{"compound": "oxygen-vacancy–sulfur complex near the interface of an amorphous Al2O3 film on amorphous InGaZn4O7", "system": "0.2 Å into the a-Al2O3 from interface 1", "method": "HISS", "remark": "one site in one model; a metastable level in HSE06; the glass itself may hold the carrier; the same calculation in HSE06 missed its lab check", "transition level above valence band of amorphous InGaZn4O7 (+2/+1) [eV]": 2.69}